## rhombohedral CdZnCsBO3Cl2 (R3)
r²SCANh results
E_mix (ref. CsZn2BO3Cl2 and CsCd2BO3Cl2, both R32): -1.811 meV per atom